We ran r²SCAN+rVV10 on W2Se3Te (space group P3m1) and found that its energy of formation is -0.45 eV/atom. When La3Rh2CdGa2 (space group Amm2) is calculated with PET-OMAD-S (machine-learned potential), the energy of formation is -0.67 eV/atom. When Cu5Ni7 (space group P3m1) is calculated with BLYP (remark: doubtful: it includes the strain energy of another functional's geometry), the energy of formation is 0.07 eV/atom. We ran PET-OMat-S (machine-learned potential) on CsKWBr6 (space group F-43m) and found that its energy of formation is -1.22 eV/atom. We ran revTPSS on Ni2GeSi (space group Pmc21) (remark: doubtful: it includes the strain energy of another functional's geometry) and found that its energy of formation is -0.47 eV/atom. We ran PBEsol on LiTiSe2 (space group R-3m) and found that its energy of formation is -1.24 eV/atom. When TaRu2Al5 (space group I4/mmm) is calculated with RPA@r²SCAN, the energy of formation is -0.42 eV/atom. We ran SCAN on WTi2S6 (space group P-31m) and found that its energy of formation is -1.05 eV/atom. When LiAgBa2Te2F2 (space group P-4m2) is calculated with r²SCAN, the energy of formation is -2.42 eV/atom. We ran PBEsol on Cd3Be2Se5 (space group Imm2) and found that its energy of formation is -0.61 eV/atom. We ran PBEsol on ZnIn3AsSe4 (space group P1) (P1 ordering, 44% unlike pairs) and found that its energy of formation is -0.47 eV/atom. When Hf2IrAl5 (space group C2/m) is calculated with r²SCAN, the energy of formation is -0.38 eV/atom.